Relaxed structures from a DFT study of F at the Σ13 (431)[-111] symmetric tilt grain boundary in fcc Cu

They can include metastable forms and reference structures, such as a clean host or a free molecule. Learned potentials proposed many of the starting structures, and made any amorphous part.

A periodic cell (203 Cu and 1 F atoms), relaxed in r2SCAN with the first 30 atoms held:
204
Lattice="8.2576 5.2632 0 -2.0644 10.5264 0 0 0 24.3957" pbc="T T T"
Cu -0.011 1.46 0
Cu 4.099 2.841 0
Cu 1.796 4.2 0
Cu 4.048 5.269 0
Cu 2.053 6.723 0
Cu -0.03 8.105 0
Cu 6.164 8.105 0
Cu 3.86 9.463 0
Cu -0.081 10.531 0
Cu 6.112 10.532 0
Cu 4.118 11.986 0
Cu 5.925 14.727 0
Cu 0.014 5.767 1.167
Cu 6.208 5.767 1.167
Cu 2.079 11.029 1.167
Cu 2.089 2.034 1.319
Cu 4.154 7.297 1.319
Cu 6.218 12.56 1.319
Cu -0.046 3.351 1.593
Cu 2.018 8.614 1.593
Cu 4.084 13.877 1.593
Cu -0.046 3.351 22.803
Cu 2.018 8.614 22.803
Cu 4.084 13.877 22.803
Cu 2.089 2.034 23.076
Cu 4.154 7.297 23.076
Cu 6.218 12.56 23.076
Cu 0.014 5.767 23.229
Cu 6.208 5.767 23.229
Cu 2.079 11.029 23.229
Cu 4.132 4.709 2.217
Cu 0.001 9.968 2.213
Cu 6.192 9.961 2.212
Cu 0.05 0.904 2.393
Cu 2.115 6.167 2.396
Cu 4.179 11.43 2.393
Cu 0.011 7.601 2.752
Cu 6.204 7.596 2.766
Cu 2.076 12.868 2.754
Cu 2.031 3.759 3.074
Cu 4.093 9.022 3.075
Cu 6.157 14.285 3.07
Cu 0.014 5.147 3.517
Cu 6.21 5.155 3.522
Cu 2.08 10.418 3.514
Cu 2.083 1.341 3.803
Cu 4.148 6.606 3.814
Cu 6.211 11.863 3.8
Cu -0.003 2.728 4.142
Cu 2.063 7.997 4.137
Cu 4.127 13.263 4.14
Cu 4.118 4.144 4.572
Cu -0.014 9.4 4.563
Cu 6.178 9.393 4.568
Cu 0.012 0.307 4.861
Cu 2.076 5.572 4.867
Cu 4.138 10.84 4.863
Cu 0.008 6.984 5.21
Cu 6.201 6.982 5.246
Cu 2.074 12.26 5.215
Cu 2.053 3.141 5.571
Cu 4.114 8.407 5.573
Cu 6.181 13.661 5.564
Cu -0.007 4.537 5.94
Cu 2.059 9.815 5.934
Cu 6.192 4.554 5.951
Cu 4.134 5.989 6.281
Cu 0 11.25 6.257
Cu 6.19 11.238 6.255
Cu 0.001 2.12 6.637
Cu 2.068 7.393 6.623
Cu 4.135 12.663 6.635
Cu 4.12 3.554 6.993
Cu -0.014 8.802 6.979
Cu 6.172 8.792 7
Cu 2.053 4.962 7.335
Cu 4.111 10.231 7.334
Cu 6.183 15.482 7.324
Cu 0.006 6.384 7.627
Cu 2.074 11.665 7.634
Cu 6.207 6.377 7.715
Cu 2.057 2.54 8.049
Cu 6.192 13.047 8.041
Cu 4.119 7.805 8.06
Cu -0.039 3.917 8.396
Cu 2.039 9.196 8.386
Cu 4.115 14.464 8.418
Cu 4.12 5.392 8.712
Cu -0.019 10.647 8.671
Cu 6.167 10.638 8.681
Cu 2.081 6.779 9.115
Cu 4.165 12.048 9.143
Cu 0.012 1.488 9.153
Cu 4.127 2.941 9.443
Cu -0.015 8.195 9.432
Cu 6.162 8.159 9.486
Cu 1.992 4.378 9.788
Cu 4.069 9.632 9.796
Cu 6.157 14.859 9.77
Cu -0.019 5.839 9.985
Cu 2.066 11.089 9.982
Cu 6.161 5.746 10.137
Cu 2.128 1.943 10.536
Cu 4.122 7.191 10.591
Cu 6.222 12.469 10.61
Cu -0.036 3.274 10.861
Cu 2.011 8.518 10.871
Cu 4.085 13.811 10.911
Cu 4.049 4.757 11.042
Cu -0.033 10.04 11.021
Cu 6.15 10.059 11.028
Cu 0.507 1.168 12.187
Cu 2.025 3.783 12.198
Cu 0.048 5.284 12.205
F 6.725 5.865 12.199
Cu 2.309 6.328 12.168
Cu 0.011 7.706 12.188
Cu 6.141 7.838 12.193
Cu 4.079 9.105 12.198
Cu 2.103 10.55 12.205
Cu 4.358 11.627 12.165
Cu 2.082 12.977 12.187
Cu 6.19 14.361 12.197
Cu 4.039 4.746 13.354
Cu -0.04 10.033 13.377
Cu 6.141 10.052 13.37
Cu -0.039 3.266 13.534
Cu 2.003 8.504 13.518
Cu 4.08 13.795 13.476
Cu 4.11 7.18 13.793
Cu 6.214 12.459 13.771
Cu 2.126 1.936 13.851
Cu 6.152 5.736 14.252
Cu -0.032 5.832 14.421
Cu 2.055 11.079 14.425
Cu 1.984 4.371 14.609
Cu 4.058 9.62 14.6
Cu 6.148 14.848 14.626
Cu 6.154 8.151 14.907
Cu 4.122 2.933 14.951
Cu -0.023 8.188 14.963
Cu 0.006 1.479 15.236
Cu 2.073 6.772 15.282
Cu 4.159 12.039 15.252
Cu 4.112 5.386 15.681
Cu -0.03 10.639 15.725
Cu 6.157 10.629 15.715
Cu -0.047 3.908 16.001
Cu 2.03 9.186 16.012
Cu 4.107 14.457 15.974
Cu 2.051 2.533 16.343
Cu 4.112 7.798 16.333
Cu 6.185 13.039 16.352
Cu 6.202 6.37 16.675
Cu -0.001 6.378 16.772
Cu 2.066 11.658 16.765
Cu 2.047 4.955 17.061
Cu 4.102 10.223 17.062
Cu 6.175 15.474 17.07
Cu 4.113 3.549 17.403
Cu -0.021 8.796 17.419
Cu 6.164 8.785 17.396
Cu -0.004 2.112 17.756
Cu 2.065 7.387 17.773
Cu 4.128 12.658 17.758
Cu 4.13 5.985 18.113
Cu -0.005 11.244 18.138
Cu 6.184 11.232 18.139
Cu 6.187 4.548 18.444
Cu -0.013 4.53 18.456
Cu 2.053 9.809 18.463
Cu 2.048 3.134 18.825
Cu 4.11 8.401 18.825
Cu 6.175 13.656 18.831
Cu 6.2 6.976 19.148
Cu 0.005 6.979 19.185
Cu 2.07 12.254 19.181
Cu 0.009 0.303 19.533
Cu 2.074 5.567 19.528
Cu 4.135 10.837 19.531
Cu 4.115 4.142 19.823
Cu -0.017 9.395 19.835
Cu 6.175 9.39 19.828
Cu -0.004 2.723 20.254
Cu 2.061 7.993 20.261
Cu 4.125 13.259 20.255
Cu 2.08 1.335 20.593
Cu 4.147 6.601 20.581
Cu 6.208 11.858 20.594
Cu 0.013 5.143 20.879
Cu 6.209 5.151 20.875
Cu 2.077 10.415 20.882
Cu 2.029 3.756 21.322
Cu 4.091 9.021 21.322
Cu 6.155 14.282 21.325
Cu 0.01 7.597 21.642
Cu 6.203 7.594 21.628
Cu 2.074 12.865 21.64
Cu 0.049 0.899 22.005
Cu 2.115 6.163 22.002
Cu 4.178 11.428 22.003
Cu 4.13 4.705 22.179
Cu -0.001 9.961 22.185
Cu 6.192 9.96 22.183

A periodic cell (204 Cu and 1 F atoms), relaxed in r2SCAN with the first 30 atoms held:
205
Lattice="8.2576 5.2632 0 -2.0644 10.5264 0 0 0 24.3957" pbc="T T T"
Cu -0.011 1.46 0
Cu 4.099 2.841 0
Cu 1.796 4.2 0
Cu 4.048 5.269 0
Cu 2.053 6.723 0
Cu -0.03 8.105 0
Cu 6.164 8.105 0
Cu 3.86 9.463 0
Cu -0.081 10.531 0
Cu 6.112 10.532 0
Cu 4.118 11.986 0
Cu 5.925 14.727 0
Cu 0.014 5.767 1.167
Cu 6.208 5.767 1.167
Cu 2.079 11.029 1.167
Cu 2.089 2.034 1.319
Cu 4.154 7.297 1.319
Cu 6.218 12.56 1.319
Cu -0.046 3.351 1.593
Cu 2.018 8.614 1.593
Cu 4.084 13.877 1.593
Cu -0.046 3.351 22.803
Cu 2.018 8.614 22.803
Cu 4.084 13.877 22.803
Cu 2.089 2.034 23.076
Cu 4.154 7.297 23.076
Cu 6.218 12.56 23.076
Cu 0.014 5.767 23.229
Cu 6.208 5.767 23.229
Cu 2.079 11.029 23.229
Cu 4.127 4.682 2.204
Cu -0.004 9.947 2.201
Cu 6.191 9.946 2.204
Cu 0.052 0.884 2.382
Cu 2.117 6.142 2.38
Cu 4.182 11.407 2.377
Cu 0.015 7.585 2.744
Cu 6.209 7.585 2.749
Cu 2.079 12.848 2.743
Cu 2.033 3.736 3.073
Cu 4.096 8.999 3.066
Cu 6.161 14.267 3.063
Cu 0.018 5.124 3.504
Cu 6.21 5.124 3.501
Cu 2.081 10.386 3.497
Cu 4.151 6.57 3.789
Cu 0.021 11.837 3.789
Cu 6.217 11.838 3.789
Cu 0.006 2.7 4.128
Cu 2.069 7.959 4.12
Cu 4.135 13.228 4.117
Cu -0.009 9.367 4.544
Cu 4.119 4.098 4.553
Cu 6.186 9.367 4.553
Cu 0.015 0.272 4.849
Cu 4.148 10.797 4.837
Cu 2.083 5.532 4.854
Cu 6.211 6.947 5.195
Cu 0.019 6.951 5.191
Cu 2.079 12.213 5.186
Cu 4.127 8.35 5.548
Cu 2.061 3.094 5.565
Cu 6.194 13.627 5.55
Cu 0.006 4.497 5.918
Cu 6.195 4.501 5.912
Cu 2.069 9.758 5.899
Cu 4.141 5.924 6.245
Cu 0.005 11.196 6.238
Cu 6.207 11.203 6.241
Cu 0.02 2.069 6.613
Cu 2.088 7.332 6.609
Cu 4.148 12.609 6.58
Cu 4.12 3.484 6.976
Cu 6.194 8.746 6.96
Cu -0.001 8.755 6.952
Cu 2.061 4.903 7.328
Cu 4.13 10.15 7.287
Cu 6.183 15.429 7.316
Cu 0.032 6.34 7.594
Cu 6.224 6.333 7.609
Cu 2.068 11.592 7.583
Cu 4.152 7.708 8.025
Cu 6.212 12.991 8.048
Cu 2.073 2.453 8.051
Cu 2.066 9.11 8.338
Cu -0.009 3.839 8.357
Cu 4.112 14.387 8.357
Cu 4.122 5.312 8.672
Cu -0.034 10.572 8.657
Cu 6.192 10.575 8.653
Cu 4.108 11.968 8.967
Cu 0.059 1.449 9.156
Cu 2.151 6.717 9.157
Cu 0.058 8.134 9.391
Cu 6.198 8.109 9.421
Cu 4.108 2.856 9.451
Cu 4.086 9.498 9.727
Cu 2.022 4.261 9.763
Cu 6.138 14.803 9.765
Cu 0.046 5.714 9.899
Cu 6.191 5.748 9.945
Cu 2.015 10.965 9.902
Cu 2.149 1.858 10.711
Cu 4.205 7.159 10.685
Cu 6.545 12.457 10.692
Cu -0.01 3.213 10.889
Cu 2.039 8.506 10.899
Cu 4.049 13.899 10.876
Cu 4.041 4.752 11.029
Cu 6.207 9.917 10.994
Cu -0.097 9.953 11.018
F 4.592 11.889 11.076
Cu 2.012 3.89 12.2
Cu -0.006 5.363 12.151
Cu 6.178 5.375 12.194
Cu 4.088 9.135 12.198
Cu 1.945 10.617 12.163
Cu 6.147 14.431 12.228
Cu 0.211 1.135 12.314
Cu 2.286 6.398 12.328
Cu 6.208 7.77 12.284
Cu 2.038 13.058 12.331
Cu 0.04 7.779 12.378
Cu 4.064 11.524 13.02
Cu 4.069 4.852 13.378
Cu -0.085 10.112 13.39
Cu 6.16 10.101 13.369
Cu -0.036 3.346 13.538
Cu 2.051 8.623 13.56
Cu 4.089 13.927 13.603
Cu 2.084 1.992 13.821
Cu 4.176 7.253 13.818
Cu 6.227 12.54 13.879
Cu 0.003 5.895 14.391
Cu 6.191 5.894 14.425
Cu 2.04 11.135 14.428
Cu 2.005 4.425 14.612
Cu 6.133 14.959 14.646
Cu 4.092 9.659 14.66
Cu 4.105 2.992 14.977
Cu -0.001 8.266 14.99
Cu 6.186 8.257 14.978
Cu 0.03 1.579 15.277
Cu 2.101 6.834 15.265
Cu 4.144 12.122 15.373
Cu 4.111 5.431 15.731
Cu -0.02 10.701 15.742
Cu 6.178 10.709 15.727
Cu -0.021 3.996 16.016
Cu 2.047 9.246 16.047
Cu 6.169 4.004 16.061
Cu 2.058 2.589 16.357
Cu 4.125 7.84 16.366
Cu 6.195 13.128 16.39
Cu 0.014 6.443 16.763
Cu 6.206 6.445 16.781
Cu 2.065 11.7 16.794
Cu 2.053 5.01 17.074
Cu 4.117 10.268 17.107
Cu 6.182 15.546 17.095
Cu 4.113 3.583 17.432
Cu -0.012 8.854 17.439
Cu 6.18 8.856 17.423
Cu 0.009 2.18 17.78
Cu 2.072 7.429 17.783
Cu 4.134 12.703 17.814
Cu 6.197 11.293 18.148
Cu 4.133 6.021 18.15
Cu 0.001 11.292 18.159
Cu 0 4.59 18.468
Cu 6.191 4.592 18.49
Cu 2.061 9.845 18.486
Cu 2.053 3.179 18.843
Cu 4.118 8.434 18.849
Cu 6.183 13.71 18.86
Cu 0.012 7.023 19.192
Cu 6.207 7.028 19.195
Cu 2.074 12.285 19.206
Cu 0.014 0.348 19.549
Cu 2.079 5.603 19.542
Cu 4.144 10.866 19.556
Cu 4.117 4.166 19.843
Cu -0.013 9.433 19.848
Cu 6.183 9.434 19.837
Cu 0 2.764 20.269
Cu 2.064 8.019 20.272
Cu 4.129 13.287 20.282
Cu 2.084 1.367 20.603
Cu 4.15 6.626 20.599
Cu 6.213 11.893 20.599
Cu 0.021 5.177 20.884
Cu 6.213 5.179 20.89
Cu 2.083 10.436 20.891
Cu 2.031 3.781 21.341
Cu 4.096 9.041 21.343
Cu 6.159 14.31 21.351
Cu 0.01 7.619 21.654
Cu 6.204 7.619 21.652
Cu 2.074 12.881 21.658
Cu 0.051 0.92 22.008
Cu 2.116 6.18 22.007
Cu 4.18 11.44 22.012
Cu 4.135 4.721 22.185
Cu 0.006 9.985 22.187
Cu 6.203 9.985 22.182

A periodic cell (203 Cu and 1 F atoms), relaxed in r2SCAN with the first 30 atoms held:
204
Lattice="8.2576 5.2632 0 -2.0644 10.5264 0 0 0 24.3957" pbc="T T T"
Cu -0.011 1.46 0
Cu 4.099 2.841 0
Cu 1.796 4.2 0
Cu 4.048 5.269 0
Cu 2.053 6.723 0
Cu -0.03 8.105 0
Cu 6.164 8.105 0
Cu 3.86 9.463 0
Cu -0.081 10.531 0
Cu 6.112 10.532 0
Cu 4.118 11.986 0
Cu 5.925 14.727 0
Cu 0.014 5.767 1.167
Cu 6.208 5.767 1.167
Cu 2.079 11.029 1.167
Cu 2.089 2.034 1.319
Cu 4.154 7.297 1.319
Cu 6.218 12.56 1.319
Cu -0.046 3.351 1.593
Cu 2.018 8.614 1.593
Cu 4.084 13.877 1.593
Cu -0.046 3.351 22.803
Cu 2.018 8.614 22.803
Cu 4.084 13.877 22.803
Cu 2.089 2.034 23.076
Cu 4.154 7.297 23.076
Cu 6.218 12.56 23.076
Cu 0.014 5.767 23.229
Cu 6.208 5.767 23.229
Cu 2.079 11.029 23.229
Cu 4.117 4.668 2.207
Cu -0.008 9.945 2.21
Cu 6.184 9.939 2.206
Cu 0.047 0.879 2.39
Cu 2.111 6.142 2.386
Cu 4.177 11.405 2.384
Cu 0.007 7.583 2.756
Cu 6.201 7.576 2.757
Cu 2.071 12.836 2.767
Cu 2.02 3.729 3.084
Cu 4.086 8.992 3.079
Cu 6.152 14.258 3.084
Cu 0.005 5.12 3.51
Cu 6.197 5.112 3.514
Cu 2.07 10.382 3.516
Cu 4.137 6.558 3.797
Cu 0.009 11.83 3.813
Cu 6.203 11.831 3.799
Cu -0.011 2.691 4.138
Cu 2.056 7.959 4.137
Cu 4.119 13.216 4.143
Cu 4.099 4.087 4.572
Cu -0.023 9.364 4.57
Cu 6.165 9.355 4.561
Cu -0.002 0.262 4.872
Cu 2.061 5.526 4.863
Cu 4.128 10.787 4.857
Cu -0.002 6.948 5.208
Cu 6.191 6.934 5.209
Cu 2.06 12.197 5.229
Cu 2.036 3.085 5.582
Cu 4.107 8.338 5.564
Cu 6.168 13.613 5.577
Cu -0.024 4.486 5.927
Cu 6.166 4.478 5.939
Cu 2.049 9.75 5.948
Cu 4.113 5.911 6.265
Cu -0.013 11.189 6.282
Cu 6.177 11.186 6.253
Cu -0.005 2.063 6.631
Cu 2.06 7.325 6.62
Cu 4.11 12.575 6.64
Cu 4.085 3.451 7.012
Cu -0.035 8.749 6.996
Cu 6.162 8.733 6.98
Cu 2.023 4.889 7.335
Cu 4.096 10.14 7.322
Cu 6.151 15.422 7.34
Cu -0.005 6.327 7.608
Cu 6.191 6.324 7.622
Cu 2.039 11.56 7.661
Cu 2.043 2.438 8.093
Cu 4.107 7.701 8.056
Cu 6.186 12.982 8.055
Cu -0.049 3.833 8.38
Cu 1.996 9.087 8.402
Cu 4.059 14.366 8.397
Cu 4.071 5.293 8.689
Cu -0.043 10.569 8.711
Cu 6.147 10.557 8.668
Cu 2.083 6.694 9.142
Cu 4.25 12.015 9.133
Cu 0.021 1.434 9.176
Cu 4.065 2.829 9.504
Cu -0.038 8.106 9.458
Cu 6.157 8.112 9.466
Cu 1.975 4.256 9.786
Cu 4.05 9.45 9.763
Cu 6.073 14.78 9.777
Cu -0.048 5.73 9.922
Cu 6.139 5.741 9.937
F 2.598 11.159 10.026
Cu 4.151 7.11 10.74
Cu 6.226 12.396 10.749
Cu 2.054 1.841 10.756
Cu -0.073 3.212 10.91
Cu 1.976 8.348 10.948
Cu 4.053 4.699 11.035
Cu -0.164 9.931 11.01
Cu 6.093 9.993 11.017
Cu 4.075 13.74 10.955
Cu 1.991 10.659 11.884
Cu -0.016 5.328 12.148
Cu 2.013 3.878 12.2
Cu 6.177 5.354 12.166
Cu 4.07 9.156 12.194
Cu 6.125 14.401 12.226
Cu -0.021 7.75 12.321
Cu 6.189 7.769 12.283
Cu 0.175 1.111 12.418
Cu 2.05 13.069 12.379
Cu 2.209 6.362 12.551
Cu 4.262 11.634 12.595
Cu -0.01 10.146 13.321
Cu 4.088 4.882 13.379
Cu 6.154 10.118 13.361
Cu -0.045 3.351 13.549
Cu 2.032 8.695 13.493
Cu 4.094 13.911 13.579
Cu 2.087 2.014 13.827
Cu 4.178 7.29 13.822
Cu 6.238 12.538 13.842
Cu 2.118 11.178 14.216
Cu 0.015 5.912 14.376
Cu 6.212 5.914 14.395
Cu 2.016 4.452 14.604
Cu 4.097 9.711 14.608
Cu 6.172 14.989 14.603
Cu 0 8.292 14.945
Cu 4.109 3.01 14.97
Cu 6.185 8.277 14.973
Cu 2.105 6.881 15.236
Cu 0.04 1.594 15.28
Cu 4.163 12.115 15.274
Cu 4.123 5.46 15.723
Cu 0.018 10.73 15.682
Cu 6.193 10.721 15.715
Cu -0.013 4.014 16.013
Cu 6.186 4.011 16.019
Cu 2.059 9.293 15.978
Cu 2.063 2.613 16.35
Cu 4.129 7.873 16.35
Cu 6.199 13.138 16.347
Cu 0.021 6.467 16.746
Cu 2.089 11.712 16.696
Cu 6.213 6.459 16.764
Cu 2.061 5.039 17.061
Cu 4.13 10.29 17.069
Cu 6.201 15.558 17.064
Cu 4.122 3.601 17.414
Cu 0.002 8.876 17.398
Cu 6.189 8.869 17.419
Cu 0.014 2.192 17.775
Cu 2.079 7.46 17.756
Cu 4.14 12.711 17.768
Cu 4.139 6.041 18.139
Cu 0.018 11.309 18.117
Cu 6.205 11.307 18.134
Cu 2.073 9.869 18.445
Cu 0.005 4.608 18.459
Cu 6.2 4.6 18.462
Cu 2.059 3.196 18.829
Cu 4.123 8.454 18.834
Cu 6.191 13.72 18.828
Cu 0.019 7.041 19.175
Cu 6.211 7.035 19.187
Cu 2.083 12.293 19.16
Cu 0.023 0.355 19.529
Cu 2.085 5.622 19.529
Cu 4.15 10.879 19.532
Cu 4.123 4.177 19.831
Cu -0.003 9.448 19.82
Cu 6.189 9.444 19.832
Cu 0.004 2.775 20.261
Cu 2.068 8.038 20.256
Cu 4.133 13.295 20.26
Cu 2.089 1.378 20.58
Cu 4.152 6.638 20.591
Cu 6.218 11.903 20.588
Cu 0.026 5.19 20.876
Cu 6.219 5.184 20.878
Cu 2.09 10.449 20.872
Cu 2.034 3.788 21.335
Cu 4.099 9.049 21.336
Cu 6.165 14.314 21.334
Cu 0.012 7.627 21.645
Cu 6.206 7.624 21.649
Cu 2.076 12.885 21.64
Cu 0.053 0.926 21.998
Cu 2.117 6.19 21.999
Cu 4.181 11.45 22
Cu 4.14 4.728 22.177
Cu 0.013 9.997 22.172
Cu 6.206 9.994 22.177

A periodic cell (204 Cu and 1 F atoms), relaxed in r2SCAN with the first 30 atoms held:
205
Lattice="8.2576 5.2632 0 -2.0644 10.5264 0 0 0 24.3957" pbc="T T T"
Cu -0.011 1.46 0
Cu 4.099 2.841 0
Cu 1.796 4.2 0
Cu 4.048 5.269 0
Cu 2.053 6.723 0
Cu -0.03 8.105 0
Cu 6.164 8.105 0
Cu 3.86 9.463 0
Cu -0.081 10.531 0
Cu 6.112 10.532 0
Cu 4.118 11.986 0
Cu 5.925 14.727 0
Cu 0.014 5.767 1.167
Cu 6.208 5.767 1.167
Cu 2.079 11.029 1.167
Cu 2.089 2.034 1.319
Cu 4.154 7.297 1.319
Cu 6.218 12.56 1.319
Cu -0.046 3.351 1.593
Cu 2.018 8.614 1.593
Cu 4.084 13.877 1.593
Cu -0.046 3.351 22.803
Cu 2.018 8.614 22.803
Cu 4.084 13.877 22.803
Cu 2.089 2.034 23.076
Cu 4.154 7.297 23.076
Cu 6.218 12.56 23.076
Cu 0.014 5.767 23.229
Cu 6.208 5.767 23.229
Cu 2.079 11.029 23.229
Cu 4.136 4.725 2.21
Cu 0.009 9.989 2.215
Cu 6.201 9.989 2.213
Cu 0.052 0.919 2.386
Cu 2.116 6.188 2.388
Cu 4.18 11.448 2.39
Cu 0.011 7.623 2.742
Cu 6.204 7.623 2.735
Cu 2.075 12.885 2.74
Cu 2.032 3.787 3.045
Cu 4.096 9.047 3.054
Cu 6.161 14.308 3.053
Cu 0.021 5.183 3.507
Cu 6.213 5.178 3.504
Cu 2.086 10.445 3.512
Cu 2.086 1.373 3.797
Cu 4.15 6.636 3.793
Cu 6.215 11.895 3.797
Cu 0.001 2.768 4.115
Cu 2.066 8.034 4.128
Cu 4.13 13.29 4.124
Cu 4.119 4.175 4.549
Cu -0.008 9.439 4.559
Cu 6.184 9.434 4.554
Cu 0.016 0.345 4.84
Cu 2.08 5.616 4.846
Cu 4.145 10.872 4.852
Cu 0.016 7.035 5.201
Cu 6.205 7.029 5.188
Cu 2.079 12.294 5.202
Cu 2.058 3.192 5.537
Cu 6.186 13.706 5.546
Cu 4.12 8.449 5.553
Cu 0.001 4.599 5.909
Cu 6.193 4.591 5.909
Cu 2.067 9.862 5.928
Cu 4.132 6.036 6.237
Cu 0.007 11.3 6.247
Cu 6.201 11.293 6.245
Cu 0.007 2.185 6.582
Cu 2.076 7.451 6.615
Cu 4.14 12.702 6.611
Cu 4.122 3.599 6.958
Cu -0.007 8.864 6.974
Cu 6.182 8.855 6.966
Cu 2.059 5.03 7.303
Cu 4.123 10.284 7.32
Cu 6.189 15.542 7.288
Cu 6.198 6.446 7.602
Cu 0.018 6.455 7.617
Cu 2.082 11.717 7.633
Cu 2.07 2.611 8.003
Cu 4.127 7.862 8.036
Cu 6.196 13.114 8.026
Cu -0.019 4.014 8.338
Cu 6.181 3.995 8.347
Cu 2.05 9.27 8.378
Cu 4.114 5.449 8.655
Cu -0.007 10.72 8.67
Cu 6.183 10.707 8.666
Cu 0.019 1.606 9.023
Cu 2.1 6.855 9.119
Cu 4.169 12.111 9.126
Cu 4.129 3.015 9.404
Cu -0.004 8.27 9.418
Cu 6.175 8.267 9.418
Cu 6.163 14.937 9.733
Cu 2.01 4.445 9.752
Cu 4.079 9.702 9.781
Cu 0.006 5.907 9.98
Cu 6.175 5.881 9.971
Cu 2.076 11.17 10.011
Cu 2.099 2.026 10.512
Cu 4.155 7.27 10.568
Cu 6.244 12.53 10.568
Cu -0.037 3.413 10.795
Cu 2.032 8.634 10.849
Cu 4.119 13.906 10.827
Cu 4.048 4.864 11.009
Cu -0.032 10.118 11.031
Cu 6.138 10.129 11.02
Cu -0.062 1.011 11.381
Cu 2.258 6.404 12.009
Cu 4.34 11.667 12.013
Cu 2.106 13.052 11.993
Cu 0.012 7.78 12.086
Cu 6.167 7.803 12.051
Cu 2.015 3.914 12.17
Cu -0.024 5.385 12.216
Cu 6.075 5.362 12.239
Cu 4.074 9.164 12.194
Cu 6.152 14.408 12.193
Cu 2.054 10.637 12.257
F 0.471 1.368 13.329
Cu 4.032 4.673 13.382
Cu 0.01 9.91 13.406
Cu 6.097 10.009 13.372
Cu -0.085 3.369 13.515
Cu 2.05 8.462 13.493
Cu 4.103 13.76 13.487
Cu 2.434 1.922 13.673
Cu 4.208 7.107 13.654
Cu 6.272 12.415 13.683
Cu -0.008 5.732 14.465
Cu 6.137 5.688 14.499
Cu 2.104 10.96 14.511
Cu 2.007 4.26 14.634
Cu 4.078 9.504 14.632
Cu 6.146 14.75 14.665
Cu 6.165 8.106 14.941
Cu 4.188 2.856 15.007
Cu 0 8.095 14.971
Cu 2.122 6.701 15.232
Cu 4.218 11.966 15.226
Cu -0.026 1.428 15.423
Cu 4.091 5.295 15.741
Cu -0.009 10.562 15.747
Cu 6.181 10.56 15.727
Cu -0.021 3.846 16.042
Cu 2.049 9.085 16.04
Cu 4.129 14.359 16.057
Cu 2.082 2.452 16.346
Cu 4.133 7.703 16.343
Cu 6.214 12.959 16.365
Cu 0.029 6.323 16.79
Cu 6.194 6.319 16.813
Cu 2.092 11.592 16.806
Cu 2.049 4.891 17.081
Cu 4.118 10.155 17.065
Cu 6.189 15.402 17.107
Cu 4.125 3.482 17.445
Cu -0.004 8.736 17.438
Cu 6.18 8.737 17.422
Cu 0.019 2.072 17.812
Cu 2.082 7.321 17.783
Cu 4.15 12.583 17.783
Cu 6.203 11.178 18.149
Cu 4.132 5.923 18.158
Cu 0.01 11.195 18.155
Cu -0.002 4.491 18.486
Cu 6.195 4.485 18.497
Cu 2.067 9.75 18.48
Cu 2.063 3.092 18.846
Cu 4.123 8.348 18.831
Cu 6.187 13.605 18.845
Cu 0.016 6.939 19.2
Cu 6.207 6.942 19.208
Cu 2.083 12.206 19.204
Cu 2.078 5.528 19.548
Cu 4.146 10.788 19.541
Cu 0.017 0.263 19.558
Cu -0.01 9.36 19.844
Cu 6.182 9.355 19.844
Cu 4.118 4.097 19.854
Cu 0.006 2.694 20.279
Cu 2.069 7.956 20.269
Cu 4.133 13.215 20.276
Cu 4.15 6.567 20.607
Cu 0.023 11.832 20.606
Cu 6.215 11.826 20.605
Cu 0.015 5.119 20.896
Cu 6.209 5.118 20.899
Cu 2.082 10.382 20.893
Cu 2.031 3.737 21.332
Cu 4.095 8.996 21.323
Cu 6.16 14.258 21.328
Cu 0.015 7.579 21.645
Cu 2.079 12.844 21.65
Cu 6.208 7.58 21.65
Cu 0.054 0.876 22.021
Cu 2.116 6.143 22.016
Cu 4.181 11.401 22.017
Cu 4.123 4.679 22.197
Cu -0.004 9.941 22.193
Cu 6.188 9.94 22.193
